Relaxed structures from a DFT study of Be on Re's site at the I2 stacking fault on (0001) in Re (P63/mmc)

They can include metastable forms and reference structures, such as a clean host or a free molecule. Learned potentials proposed many of the starting structures, and made any amorphous part.

A guest at one site (BeRe143), relaxed in r2SCAN:
144
Lattice="8.2762 -4.7783 0 0 9.5565 0 -1.3794 -0.7964 26.7764" pbc="T T T"
Re 6.895 -2.384 -0.001
Re 2.757 0.005 -0.002
Re 5.522 -0.005 0
Re 1.383 2.385 -0.002
Re 6.893 2.394 -0.001
Re 2.757 4.785 0
Re 5.52 4.773 -0.001
Re 1.382 7.163 -0.001
Re 6.895 -3.982 2.206
Re 2.758 -1.594 2.208
Re 4.136 0.797 2.207
Re 6.895 0.795 2.214
Re -0.002 3.185 2.208
Re 2.758 3.184 2.207
Re 4.137 5.574 2.214
Re -0.001 7.962 2.206
Re 5.516 -1.593 2.269
Re 1.377 0.795 2.275
Re 5.516 3.185 2.27
Re 1.378 5.574 2.269
Re 4.127 -2.39 4.466
Re 6.903 -2.39 4.464
Re -0.006 -0.003 4.46
Re 2.77 -0.003 4.46
Re 5.517 0.013 4.463
Re 1.383 2.4 4.46
Re 4.137 2.389 4.467
Re 6.912 2.389 4.463
Re -0.006 4.769 4.466
Re 2.77 4.771 4.463
Re 5.525 4.792 4.463
Re 1.381 7.174 4.464
Re 1.378 0.795 6.608
Re 6.902 -3.986 6.736
Re 2.76 -1.587 6.735
Re 5.522 -1.596 6.651
Re 4.132 0.791 6.735
Re 6.895 0.797 6.714
Re 0.006 3.184 6.735
Re 2.751 3.183 6.735
Re 5.513 3.183 6.652
Re 1.379 5.58 6.651
Re 4.138 5.573 6.714
Re -0.001 7.97 6.736
Re 4.144 -2.387 8.914
Re 6.883 -2.378 8.916
Re 0.034 0.02 8.937
Re 2.729 0.021 8.934
Re 5.522 -0.001 8.914
Re 1.383 2.353 8.934
Re 4.158 2.401 8.914
Re 6.897 2.391 8.915
Re 0.005 4.782 8.914
Re 2.76 4.783 8.914
Re 5.519 4.778 8.915
Re 1.382 7.15 8.916
Re 6.9 -3.984 11.138
Re 2.756 -1.589 11.139
Re 4.134 0.795 11.138
Re 0.002 3.182 11.139
Re 2.756 3.182 11.138
Re -0.001 7.968 11.138
Re 5.523 -1.597 11.183
Be 1.381 0.797 11.178
Re 6.897 0.794 11.151
Re 5.51 3.181 11.184
Re 1.379 5.581 11.183
Re 4.137 5.576 11.151
Re 5.509 -3.187 13.381
Re 1.379 -0.793 13.368
Re 4.137 -0.794 13.371
Re 6.894 -0.791 13.381
Re 0.003 1.591 13.368
Re 2.756 1.591 13.372
Re 5.527 1.59 13.38
Re 1.381 3.98 13.371
Re 4.141 3.991 13.38
Re 6.898 3.982 13.371
Re -0.006 6.364 13.381
Re 2.762 6.366 13.381
Re 4.136 -2.39 15.603
Re 6.901 -2.395 15.607
Re -0.003 -0.002 15.606
Re 2.754 -0.003 15.619
Re 5.512 -0.004 15.614
Re 1.375 2.387 15.619
Re 4.126 2.382 15.596
Re 6.893 2.39 15.615
Re -0.001 4.777 15.603
Re 2.752 4.775 15.614
Re 5.516 4.775 15.615
Re 1.376 7.174 15.607
Re 5.516 -3.183 17.845
Re 1.379 -0.795 17.841
Re 4.14 -0.799 17.845
Re 6.899 -0.795 17.844
Re 0.001 1.591 17.841
Re 2.76 1.593 17.839
Re 5.516 1.595 17.844
Re 1.378 3.985 17.845
Re 4.14 3.979 17.844
Re 6.898 3.983 17.844
Re 0.001 6.369 17.845
Re 2.761 6.372 17.844
Re 4.135 -2.391 20.087
Re 6.893 -2.39 20.063
Re -0.004 -0.002 20.088
Re 2.756 -0.002 20.058
Re 5.515 -0.002 20.062
Re 1.377 2.388 20.058
Re 4.137 2.389 20.089
Re 6.895 2.387 20.061
Re -0.003 4.776 20.087
Re 2.756 4.777 20.062
Re 5.515 4.778 20.061
Re 1.377 7.165 20.063
Re 5.522 -3.186 22.308
Re 1.385 -0.797 22.31
Re 4.14 -0.791 22.309
Re 6.894 -0.798 22.31
Re 0.003 1.598 22.31
Re 2.757 1.592 22.31
Re 5.524 1.593 22.309
Re 1.385 3.981 22.309
Re 4.141 3.987 22.309
Re 6.895 3.981 22.311
Re 0.002 6.375 22.308
Re 2.756 6.37 22.31
Re 4.136 -2.391 24.51
Re -0.003 -0.002 24.506
Re 4.135 2.388 24.509
Re -0.002 4.777 24.51
Re 6.895 -2.39 24.551
Re 2.756 -0.002 24.553
Re 5.514 -0.001 24.55
Re 1.377 2.388 24.553
Re 6.894 2.387 24.552
Re 2.756 4.776 24.55
Re 5.514 4.777 24.552
Re 1.377 7.166 24.551
Re 2.768 -3.18 26.774
Re -1.37 -0.791 26.772
Re 2.767 1.597 26.773
Re -1.37 3.987 26.774

A guest at one site (BeRe143), relaxed in r2SCAN:
144
Lattice="8.2762 -4.7783 0 0 9.5565 0 -1.3794 -0.7964 26.7764" pbc="T T T"
Re 4.141 -2.389 0.033
Re 0.002 0.001 0.044
Re 4.139 2.39 0.033
Re 0.001 4.78 0.033
Re 6.886 -3.979 2.232
Re 2.753 -1.592 2.238
Re 5.525 -1.591 2.237
Re 1.386 0.8 2.231
Re 4.134 0.786 2.234
Re 6.889 0.802 2.233
Re -0.002 3.181 2.238
Re 2.748 3.187 2.234
Re 5.518 3.186 2.24
Re 1.384 5.58 2.237
Re 4.139 5.565 2.233
Re -0.003 7.953 2.232
Re 4.131 -2.384 4.434
Re 0.001 0.001 4.353
Re 4.147 2.394 4.435
Re 0.001 4.769 4.434
Re 6.897 -2.395 4.499
Re 2.755 0.006 4.499
Re 5.519 0.002 4.475
Re 1.382 2.383 4.499
Re 6.906 2.393 4.499
Re 2.761 4.779 4.475
Re 5.525 4.784 4.499
Re 1.375 7.17 4.499
Re 6.926 -3.999 6.718
Re 2.777 -1.603 6.69
Re 5.52 -1.596 6.694
Re 1.349 0.779 6.719
Re 4.134 0.794 6.696
Re 6.897 0.8 6.696
Re 0 3.206 6.69
Re 2.755 3.183 6.696
Re 5.498 3.174 6.687
Re 1.378 5.578 6.694
Re 4.141 5.573 6.696
Re 0 7.998 6.718
Re 4.132 -2.382 8.922
Re 6.888 -2.408 8.895
Re 2.749 0.022 8.896
Re 5.521 0.002 8.907
Re 1.393 2.37 8.896
Re 4.15 2.396 8.921
Re 6.923 2.393 8.894
Re 0.003 4.769 8.922
Re 2.762 4.781 8.907
Re 5.534 4.799 8.894
Re 1.359 7.169 8.895
Be -0.001 -0.001 8.952
Re 6.902 -3.984 11.136
Re 1.377 0.795 11.137
Re 6.893 0.797 11.149
Re 4.137 5.571 11.149
Re 0.001 7.969 11.136
Re 2.764 -1.593 11.159
Re 5.519 -1.59 11.152
Re 4.141 0.792 11.151
Re 0.002 3.19 11.159
Re 2.756 3.19 11.151
Re 5.511 3.182 11.16
Re 1.382 5.575 11.152
Re 2.754 1.59 13.346
Re 5.525 -3.189 13.358
Re 1.389 -0.801 13.38
Re 4.141 -0.8 13.368
Re 6.901 -0.793 13.355
Re 0.001 1.603 13.38
Re 5.514 1.594 13.369
Re 1.378 3.986 13.368
Re 4.138 3.979 13.369
Re 6.889 3.978 13.362
Re 0.001 6.379 13.358
Re 2.764 6.373 13.355
Re 4.136 -2.393 15.626
Re 6.895 -2.389 15.619
Re -0.003 -0.001 15.622
Re 2.755 0.003 15.618
Re 5.517 -0.002 15.627
Re 1.38 2.385 15.618
Re 4.133 2.386 15.625
Re 6.897 2.392 15.618
Re -0.004 4.778 15.626
Re 2.757 4.779 15.627
Re 5.521 4.777 15.618
Re 1.378 7.166 15.619
Re 5.52 -3.186 17.829
Re 1.381 -0.796 17.826
Re 4.141 -0.796 17.83
Re 0.001 1.593 17.826
Re 5.517 1.593 17.827
Re 1.381 3.984 17.83
Re 4.139 3.981 17.827
Re 0.001 6.373 17.829
Re 6.899 -0.796 17.855
Re 2.759 1.593 17.857
Re 6.897 3.982 17.854
Re 2.76 6.373 17.855
Re 4.139 -2.388 20.08
Re 6.895 -2.395 20.08
Re 0.002 0.001 20.075
Re 2.755 -0.006 20.079
Re 5.511 0.001 20.079
Re 1.373 2.389 20.079
Re 4.141 2.391 20.08
Re 6.895 2.384 20.08
Re 0.001 4.779 20.08
Re 2.757 4.772 20.079
Re 5.512 4.779 20.08
Re 1.373 7.168 20.08
Re 5.518 -3.186 22.32
Re 1.381 -0.794 22.323
Re 4.14 -0.796 22.316
Re 6.898 -0.797 22.281
Re 0.002 1.593 22.323
Re 2.76 1.593 22.28
Re 5.519 1.593 22.321
Re 1.381 3.983 22.316
Re 4.139 3.983 22.321
Re 6.898 3.982 22.273
Re 0 6.372 22.32
Re 2.759 6.372 22.281
Re 4.129 -2.394 24.544
Re 6.894 -2.385 24.545
Re -0.008 -0.004 24.549
Re 2.756 0.004 24.545
Re 5.518 -0.006 24.546
Re 1.381 2.385 24.545
Re 4.129 2.384 24.545
Re 6.893 2.393 24.547
Re -0.009 4.773 24.544
Re 2.754 4.782 24.546
Re 5.519 4.773 24.547
Re 1.381 7.163 24.545
Re 5.52 -3.183 26.753
Re 1.382 -0.796 26.752
Re 4.14 -0.796 26.766
Re 0.001 1.595 26.752
Re 5.518 1.594 26.752
Re 1.381 3.984 26.766
Re 4.14 3.981 26.752
Re 0.003 6.372 26.753

A guest at one site (BeRe143), relaxed in r2SCAN:
144
Lattice="8.2762 -4.7783 0 0 9.5565 0 -1.3794 -0.7964 26.7764" pbc="T T T"
Re 6.901 -2.389 0.003
Re 2.768 -0.001 -0.002
Re 5.518 0.01 0.001
Re 8.272 -0.005 0.004
Re 1.383 2.398 -0.002
Re 4.138 2.389 0.007
Re 6.907 2.389 0.001
Re 2.767 4.774 0.001
Re 5.522 4.788 0.001
Re 8.273 4.777 0
Re 1.382 7.171 0.003
Re 4.132 7.167 0.004
Re 1.376 0.794 2.147
Re 5.521 -1.598 2.214
Re 6.894 0.795 2.249
Re 5.508 3.18 2.213
Re 1.377 5.58 2.214
Re 4.136 5.573 2.249
Re 6.899 -3.988 2.27
Re 2.757 -1.587 2.269
Re 4.131 0.79 2.27
Re 0.004 3.181 2.269
Re 2.75 3.182 2.27
Re -0.004 7.969 2.27
Re 4.138 -2.387 4.459
Re 6.884 -2.38 4.459
Re 0.026 0.015 4.48
Re 2.734 0.017 4.48
Re 5.517 0.001 4.462
Re 1.381 2.359 4.48
Re 4.156 2.399 4.458
Re 6.9 2.391 4.46
Re 0.002 4.777 4.459
Re 2.759 4.777 4.462
Re 5.521 4.78 4.46
Re 1.38 7.152 4.459
Re 6.908 -4.005 6.684
Re 2.769 -1.573 6.684
Re 5.53 -1.602 6.701
Be 1.381 0.797 6.684
Re 4.123 0.773 6.684
Re 6.895 0.795 6.686
Re 0.023 3.185 6.684
Re 2.731 3.184 6.684
Re 5.501 3.176 6.702
Re 1.378 5.59 6.701
Re 4.136 5.573 6.686
Re -0.015 7.985 6.684
Re 4.137 -2.386 8.902
Re 6.893 -2.384 8.908
Re 0.022 0.013 8.883
Re 2.739 0.014 8.886
Re 5.518 0.004 8.901
Re 1.382 2.365 8.886
Re 4.149 2.395 8.909
Re 6.903 2.391 8.901
Re 0.002 4.776 8.902
Re 2.762 4.777 8.901
Re 5.522 4.782 8.901
Re 1.382 7.161 8.908
Re 6.904 -3.986 11.123
Re 2.757 -1.583 11.124
Re 4.13 0.793 11.124
Re 6.897 0.797 11.146
Re 0.008 3.179 11.124
Re 2.752 3.18 11.124
Re 4.139 5.575 11.146
Re 0 7.972 11.123
Re 5.527 -1.598 11.151
Re 1.38 0.797 11.213
Re 5.507 3.18 11.152
Re 1.38 5.586 11.151
Re 5.519 -3.187 13.372
Re 1.379 -0.801 13.372
Re 4.139 -0.797 13.369
Re 6.9 -0.796 13.369
Re -0.005 1.594 13.372
Re 2.764 1.596 13.374
Re 5.516 1.591 13.372
Re 1.38 3.983 13.369
Re 4.136 3.982 13.372
Re 6.896 3.982 13.367
Re -0.001 6.373 13.372
Re 2.761 6.374 13.369
Re 4.137 -2.391 15.627
Re 6.892 -2.388 15.62
Re -0.001 -0.001 15.625
Re 2.756 -0.001 15.612
Re 5.515 -0.003 15.617
Re 1.377 2.387 15.612
Re 4.138 2.389 15.631
Re 6.894 2.389 15.616
Re -0.002 4.778 15.627
Re 2.755 4.778 15.617
Re 5.516 4.776 15.616
Re 1.378 7.163 15.62
Re 5.521 -3.186 17.842
Re 1.382 -0.796 17.842
Re 4.141 -0.793 17.841
Re 6.899 -0.796 17.844
Re 0.002 1.595 17.842
Re 2.759 1.593 17.845
Re 5.521 1.592 17.842
Re 1.383 3.982 17.841
Re 4.139 3.985 17.842
Re 6.897 3.982 17.844
Re 0.001 6.374 17.842
Re 2.759 6.373 17.844
Re 4.138 -2.391 20.064
Re 6.896 -2.391 20.089
Re -0.001 -0.001 20.058
Re 2.757 -0.001 20.09
Re 5.515 -0.002 20.085
Re 1.378 2.388 20.09
Re 4.137 2.388 20.063
Re 6.894 2.388 20.09
Re -0.001 4.779 20.064
Re 2.756 4.777 20.085
Re 5.515 4.777 20.09
Re 1.378 7.168 20.089
Re 5.517 -3.182 22.313
Re 1.379 -0.792 22.311
Re 4.142 -0.799 22.313
Re 6.904 -0.792 22.31
Re 0.004 1.59 22.311
Re 2.765 1.596 22.308
Re 5.515 1.596 22.312
Re 1.379 3.987 22.313
Re 4.14 3.979 22.312
Re 6.903 3.985 22.31
Re 0.003 6.369 22.313
Re 2.766 6.375 22.31
Re 6.893 -2.391 24.532
Re 2.757 0 24.532
Re 5.515 -0.003 24.54
Re 1.378 2.387 24.532
Re 6.894 2.387 24.531
Re 2.755 4.777 24.54
Re 5.514 4.777 24.531
Re 1.376 7.165 24.532
Re 4.135 -2.391 24.575
Re -0.003 -0.002 24.587
Re 4.135 2.387 24.575
Re -0.003 4.777 24.575

A guest at one site (BeRe143), relaxed in r2SCAN:
144
Lattice="8.2762 -4.7783 0 0 9.5565 0 -1.3794 -0.7964 26.7764" pbc="T T T"
Re 0.025 0.014 0.021
Re 2.737 0.017 0.021
Re 5.518 0.003 -0.001
Re 1.383 2.362 0.021
Re 6.902 2.39 0
Re 2.761 4.777 -0.001
Re 5.521 4.782 0
Re 6.908 -4.008 2.227
Re 2.768 -1.569 2.228
Re 5.528 -1.602 2.226
Be 1.378 0.796 2.219
Re 4.122 0.771 2.227
Re 6.895 0.793 2.228
Re 0.025 3.182 2.228
Re 2.729 3.184 2.227
Re 5.5 3.176 2.226
Re 1.377 5.589 2.226
Re 4.134 5.575 2.228
Re -0.017 7.986 2.227
Re 4.137 -2.385 4.449
Re 0.028 0.016 4.425
Re 2.733 0.018 4.426
Re 5.516 0.002 4.448
Re 1.382 2.358 4.426
Re 6.902 2.392 4.448
Re 0.003 4.775 4.449
Re 2.76 4.776 4.448
Re 5.522 4.781 4.448
Re 6.887 -2.382 4.454
Re 4.153 2.398 4.456
Re 1.381 7.156 4.454
Re 6.899 -3.99 6.651
Re 2.759 -1.588 6.65
Re 5.524 -1.598 6.692
Re 4.131 0.789 6.652
Re 6.896 0.795 6.672
Re 0.005 3.183 6.65
Re 2.749 3.183 6.652
Re 5.507 3.179 6.693
Re 1.378 5.583 6.692
Re 4.136 5.574 6.672
Re -0.006 7.97 6.651
Re 1.378 0.795 6.772
Re 4.134 -2.39 8.9
Re 6.9 -2.388 8.897
Re -0.003 -0.002 8.904
Re 2.766 -0.002 8.905
Re 5.517 0.008 8.9
Re 1.381 2.396 8.905
Re 4.14 2.39 8.897
Re 6.906 2.389 8.9
Re -0.002 4.775 8.9
Re 2.766 4.774 8.9
Re 5.522 4.786 8.9
Re 1.382 7.169 8.897
Re 5.516 -1.592 11.134
Re 1.38 0.797 11.122
Re 5.518 3.186 11.134
Re 1.38 5.573 11.134
Re 6.894 -3.982 11.163
Re 2.759 -1.593 11.165
Re 4.14 0.798 11.163
Re 6.897 0.795 11.151
Re -0.001 3.186 11.165
Re 2.761 3.186 11.163
Re 4.137 5.575 11.151
Re -0.002 7.962 11.163
Re 5.516 -3.182 13.372
Re 1.379 -0.794 13.374
Re 4.141 -0.796 13.376
Re 6.895 -0.799 13.374
Re 0.002 1.591 13.374
Re 2.759 1.593 13.377
Re 5.521 1.596 13.373
Re 1.382 3.984 13.376
Re 4.142 3.983 13.373
Re 6.894 3.98 13.378
Re 0.002 6.368 13.372
Re 2.756 6.371 13.374
Re 4.137 -2.391 15.622
Re 6.897 -2.391 15.631
Re -0.002 -0.001 15.617
Re 2.758 -0.002 15.633
Re 5.516 0 15.629
Re 1.377 2.39 15.633
Re 4.135 2.388 15.62
Re 6.896 2.388 15.633
Re -0.003 4.778 15.622
Re 2.758 4.776 15.629
Re 5.516 4.778 15.633
Re 1.378 7.168 15.631
Re 5.519 -3.183 17.848
Re 1.38 -0.793 17.848
Re 4.142 -0.798 17.849
Re 6.901 -0.794 17.846
Re 0.004 1.591 17.848
Re 2.762 1.595 17.845
Re 5.517 1.595 17.848
Re 1.38 3.986 17.849
Re 4.139 3.981 17.848
Re 6.899 3.983 17.846
Re 0.003 6.371 17.848
Re 2.763 6.373 17.846
Re 4.136 -2.391 20.103
Re 6.895 -2.39 20.077
Re -0.002 -0.001 20.117
Re 2.759 0 20.076
Re 5.516 -0.001 20.085
Re 1.379 2.389 20.076
Re 4.135 2.387 20.103
Re 6.895 2.388 20.076
Re -0.003 4.777 20.103
Re 2.757 4.778 20.085
Re 5.515 4.777 20.076
Re 1.377 7.166 20.077
Re 5.521 -3.184 22.317
Re 1.386 -0.796 22.312
Re 4.139 -0.789 22.316
Re 6.895 -0.8 22.319
Re 0.003 1.598 22.312
Re 2.76 1.594 22.322
Re 5.526 1.593 22.316
Re 1.386 3.979 22.316
Re 4.143 3.989 22.316
Re 6.895 3.981 22.315
Re 0.003 6.373 22.317
Re 2.754 6.371 22.319
Re 4.141 -2.394 24.54
Re -0.002 -0.001 24.473
Re 4.128 2.383 24.54
Re -0.003 4.784 24.54
Re 6.899 -2.394 24.579
Re 2.75 -0.007 24.579
Re 5.514 -0.002 24.558
Re 1.369 2.385 24.579
Re 6.892 2.394 24.58
Re 2.756 4.776 24.558
Re 5.519 4.772 24.58
Re 1.376 7.172 24.579
Re 2.757 -3.183 26.773
Re 5.508 -3.177 26.772
Re 2.774 1.602 26.77
Re -1.378 3.979 26.773
Re 0.003 6.359 26.772

A guest at one site (BeRe143), relaxed in r2SCAN:
144
Lattice="8.2762 -4.7783 0 0 9.5565 0 -1.3794 -0.7964 26.7764" pbc="T T T"
Re 4.129 -2.379 -0.002
Be 0.002 0.001 0.002
Re 4.155 2.399 -0.001
Re 0.004 4.765 -0.002
Re 6.919 -3.998 2.201
Re 2.767 -1.6 2.224
Re 5.52 -1.595 2.223
Re 1.355 0.782 2.2
Re 4.135 0.792 2.22
Re 6.895 0.799 2.221
Re -0.002 3.197 2.224
Re 2.753 3.185 2.22
Re 5.503 3.177 2.227
Re 1.379 5.578 2.223
Re 4.139 5.572 2.221
Re -0.002 7.991 2.201
Re 6.899 -2.394 4.421
Re 2.755 0.006 4.42
Re 5.52 0.001 4.44
Re 1.383 2.383 4.42
Re 6.905 2.393 4.421
Re 2.761 4.78 4.44
Re 5.525 4.783 4.421
Re 1.376 7.172 4.421
Re 4.134 -2.385 4.452
Re 0 0 4.518
Re 4.146 2.394 4.452
Re 0.002 4.773 4.452
Re 6.893 -3.981 6.687
Re 2.758 -1.594 6.681
Re 5.521 -1.593 6.68
Re 1.381 0.797 6.684
Re 4.135 0.79 6.683
Re 6.892 0.8 6.682
Re -0.002 3.185 6.681
Re 2.752 3.186 6.683
Re 5.515 3.184 6.679
Re 1.381 5.578 6.68
Re 4.139 5.568 6.682
Re -0.002 7.96 6.687
Re 4.139 -2.388 8.891
Re 6.899 -2.387 8.907
Re 0.001 0.001 8.881
Re 2.761 0.001 8.908
Re 5.519 0 8.901
Re 1.381 2.391 8.908
Re 4.14 2.39 8.89
Re 6.897 2.39 8.909
Re 0.002 4.779 8.891
Re 2.76 4.78 8.901
Re 5.518 4.778 8.909
Re 1.383 7.168 8.907
Re 6.896 -3.981 11.155
Re 2.759 -1.592 11.154
Re 5.515 -1.595 11.156
Re 1.379 0.796 11.157
Re 4.139 0.795 11.154
Re 6.895 0.796 11.155
Re 0.001 3.185 11.154
Re 2.758 3.187 11.154
Re 5.513 3.183 11.155
Re 1.376 5.574 11.156
Re 4.137 5.573 11.155
Re 0 7.963 11.155
Re 5.519 -3.188 13.384
Re 1.38 -0.796 13.385
Re 4.138 -0.797 13.381
Re 6.897 -0.798 13.366
Re 0.001 1.594 13.385
Re 2.759 1.593 13.366
Re 5.517 1.592 13.384
Re 1.379 3.982 13.381
Re 4.138 3.982 13.384
Re 6.894 3.981 13.359
Re -0.001 6.373 13.384
Re 2.758 6.372 13.366
Re 4.133 -2.392 15.63
Re 6.894 -2.387 15.629
Re -0.004 -0.002 15.631
Re 2.756 0.002 15.63
Re 5.517 -0.003 15.63
Re 1.38 2.386 15.63
Re 4.132 2.385 15.629
Re 6.894 2.391 15.63
Re -0.005 4.776 15.63
Re 2.756 4.78 15.63
Re 5.518 4.775 15.63
Re 1.379 7.164 15.629
Re 5.52 -3.184 17.836
Re 1.382 -0.795 17.835
Re 4.14 -0.796 17.848
Re 0.002 1.594 17.835
Re 5.518 1.593 17.836
Re 1.38 3.983 17.848
Re 4.139 3.982 17.836
Re 0.003 6.372 17.836
Re 6.898 -0.796 17.874
Re 2.76 1.594 17.873
Re 6.898 3.982 17.888
Re 2.76 6.372 17.874
Re 4.143 -2.388 20.089
Re 6.894 -2.393 20.091
Re 0.005 0.003 20.087
Re 2.754 -0.009 20.088
Re 5.51 0.005 20.087
Re 1.369 2.389 20.088
Re 4.138 2.389 20.094
Re 6.895 2.382 20.085
Re 0.003 4.783 20.089
Re 2.759 4.769 20.087
Re 5.51 4.78 20.085
Re 1.375 7.167 20.091
Re 6.898 3.983 22.223
Re 5.519 -3.19 22.35
Re 4.141 -0.795 22.328
Re 6.899 -0.805 22.299
Re 2.77 1.599 22.299
Re 5.528 1.596 22.349
Re 1.382 3.983 22.328
Re 4.146 3.989 22.349
Re -0.004 6.375 22.35
Re 2.752 6.377 22.299
Re 1.378 -0.788 22.35
Re 0.006 1.587 22.35
Re 4.139 -2.394 24.546
Re 6.895 -2.376 24.543
Re 2.754 -0.003 24.55
Re 5.516 0.002 24.549
Re 1.374 2.387 24.55
Re 4.121 2.379 24.54
Re -0.004 4.781 24.546
Re 2.76 4.776 24.549
Re 1.389 7.159 24.543
Re -0.028 -0.016 24.572
Re 6.894 2.42 24.572
Re 5.543 4.76 24.572
Re 5.51 -3.209 26.767
Re 1.368 -0.769 26.767
Re 4.143 -0.796 26.768
Re 0.018 1.569 26.767
Re 5.549 1.595 26.767
Re 1.382 3.986 26.768
Re 4.156 4.008 26.767
Re -0.024 6.376 26.767
